## RuBC in P21/m
DFT-PBEsol results
volume: 8.7 Å³ per atom